[DD-r²SCANH with spin-orbit coupling] CdIn4S4Se4Zn in Pm: excess of the least direct gap over the band gap by DD-r2SCANH = 0.00 eV
[DD-r²SCANH] AlSiC2 in P-3m1: excess of the least direct gap over the band gap by DD-r2SCANH = 1.02 eV
[DD-r²SCANH with spin-orbit coupling] Cd2Li3O6Sb in Fddd: excess of the least direct gap over the band gap by DD-r2SCANH = 0.13 eV
[DD-r²SCANH with spin-orbit coupling] Y2ZnF8 in I-4: excess of the least direct gap over the band gap by DD-r2SCANH = 0.00 eV